r2SCAN run on rhombohedral CdSnAs2 (cadmium tin arsenide) (space group R-3m, #166), (11-20)-oriented surface, slab thickness = 8.0 Å finished: density of states within about 0.2 eV of the Fermi level = 0.417 states/eV per atom
PBE run on gamma titanium aluminide, neutral Ti vacancy, 32-atom supercell finished: mean outward shift of the defect site's first shell of neighbours = -0.021 Å, largest shift of a host atom = 0.047 Å